Calculated properties

With optB86b-vdW, we obtain for monoclinic SbScSe₃ [P2₁/m, no. 11] (-2% axial strain in the [100] direction) a calculated bandgap of 0.60 eV.